First-principles data

formula; space group; functional; average volume per atom [Å³ per atom]
orthorhombic InSr3As3; Cmce, No. 64; r2SCAN meta-GGA; 30.7